Simulation summary

TaHfMoRh [P4mm] by HSEsol (remark: doubtful) -> mean Fermi velocity 3.649 10⁵ m/s
NbIrCu4 [F-43m] by r2SCAN (remark: doubtful) -> phonon-limited resistivity at 300 K 30 μΩ cm
BaAl3Si [#107], fixed BaGa3Si cell by HSE06 -> calculated band gap 0.0 eV
ordered GeSe0.75Te0.25 [#65] by SevenNet-l3i5 (machine-learned potential) -> lowest optical phonon at the zone centre (negative if imaginary) -97.36 cm⁻¹
Mn4Al3Si [#123], (001) biaxial strain, ε = +1.5% by MACE-MPA-0 (machine-learned potential) -> lowest optical phonon at the zone centre (negative if imaginary) 100.2 cm⁻¹
SnSi4Ge2C [#6], (001) biaxial strain, ε = -1% by PBEsol -> density of states within about 0.2 eV of the Fermi level 0.146 states/eV per atom, energy relative to the unstrained cell 1.687 meV/atom, mean in-plane stress, positive in tension -1.316 GPa
GaN [#160], (0001) biaxial strain, ε = +1.6% by PBEsol -> calculated smallest direct gap 1.538 eV; vs observed: unstrained GaN (P63mc): band gap = 3.4 eV (bulk)
CuPt-ordered GaP0.5As0.5 [#160] by TM -> energy of formation -0.3 eV/atom